Computed values

compound  symmetry  case  method  remark  result
C  -  two-dimensional crystal, +4% in-plane uniaxial strain perpendicular to the shortest lattice vector, other dimensions fixed  DFT (PBEsol)  -  strain energy 43.26 meV per atom; σ2D (uniaxial, tensile positive) 12.82 N/m
W2GeSi3  Pm  -3% strain applied along the [001] axis  SevenNet-l3i5 (machine-learned potential)  -  strain energy 12.60 meV per atom; applied uniaxial stress (σ > 0 for tension) -9.936 GPa
YSc2InN4  P2/m  +1.5% shear strain between [100] and [010]  r²SCAN+D3(BJ)  -  strain energy 1.205 meV per atom; shear component of the stress tensor 2.077 GPa
LiCuAg6O4  C2  +2% biaxial strain in the (010) plane, other dimensions held  DFT (PBE)  doubtful: the cells may differ in a second way, such as a distortion that only some of them made, so their differences needn't come from the stated change  strain energy 4.900 meV per atom; average of the two in-plane principal stresses (tension taken as positive) 3.109 GPa
CeYCo6B4  P6/mmm  +3% biaxial strain in the (0001) plane, other dimensions held  PET-OMat-S (machine-learned potential)  -  strain energy 25.16 meV per atom; average of the two in-plane principal stresses (tension taken as positive) 11.56 GPa
HfZrTi2O8  I-4  +1% (001) biaxial strain  DFT (PBE)  -  strain energy 2.755 meV per atom; average of the two in-plane principal stresses (tension taken as positive) 4.289 GPa
Li2O  Fm-3m  -0.8% biaxial strain in the (111) plane  rigid-ion Morse (force field)  -  strain energy 0.794 meV per atom; average of the two in-plane principal stresses (tension taken as positive) -1.954 GPa
Al4PAs2Sb  Pmm2  +3% biaxial strain in the (001) plane  DFT (PBEsol)  -  strain energy 12.70 meV per atom; average of the two in-plane principal stresses (tension taken as positive) 2.793 GPa
In4P2AsSb  Pmm2  +2.25% strain applied along the [010] axis  GFN1-xTB (tight binding)  -  strain energy 2.198 meV per atom; applied uniaxial stress (σ > 0 for tension) 1.121 GPa
Ta3VO10  Pm  +1% strain applied along the [100] axis  r2SCAN meta-GGA  -  strain energy 0.884 meV per atom; applied uniaxial stress (σ > 0 for tension) 2.273 GPa
CsKFe4As4  Cmmm  -0.75% strain applied along the [100] axis  MACE-MPA-0 (machine-learned potential)  -  strain energy 0.328 meV per atom; applied uniaxial stress (σ > 0 for tension) -0.663 GPa
MnO  I-4m2  +1.5% (001) biaxial strain  SevenNet-0 (machine-learned potential)  doubtful: it relaxed to a cell whose proportions differ from the given one's by over 8%  strain energy 1.449 meV per atom; average of the two in-plane principal stresses (tension taken as positive) 1.057 GPa
Ge2SiP3  -  two-dimensional crystal, strained +1.5% along both in-plane axes  MACE-MPA-0+D3(BJ) (machine-learned potential)  -  strain energy 4.454 meV per atom; mean normal membrane stress (tension positive) 1.484 N/m
Nb2AsP  Imm2  +1% biaxial strain in the (001) plane  RPBE  -  strain energy 3.207 meV per atom; average of the two in-plane principal stresses (tension taken as positive) 3.022 GPa
GaAlP2  P3m1  +1.5% uniaxial strain along [0001]  GFN1-xTB (tight binding)  -  strain energy 2.000 meV per atom; applied uniaxial stress (σ > 0 for tension) 1.934 GPa
FeCo3  Pmmm  +2% strain applied along the [010] axis  EAM (force field)  -  strain energy 1.040 meV per atom; applied uniaxial stress (σ > 0 for tension) 1.654 GPa